Calculated properties

hydroxylated m-HfO2 (-111) bearing 2.3 on-top and 2.3 bridge-bonded OH/nm², after replacement of OH by F at 4.6/nm², one impact of a neutral 50 eV Ar atom, polar angle 0°, aim 0.1 Å from highest Hf, trajectory clearing F at 0.6 Å above the top by 1.88 Å and Hf at 0.4 Å below the top by 0.10 Å, T_slab = 0 K, at F_max on the projectile | r2SCAN molecular dynamics (remark: the pseudopotentials make the closest collision's repulsion too high; one trajectory, not a mean) | force on the bombarding species 152.5 eV/Å | r_NN(projectile–Hf) 1.37 Å | projectile depth below the topmost host atom (negative if above) -0.93 Å | E_kin of the projectile 1.62 eV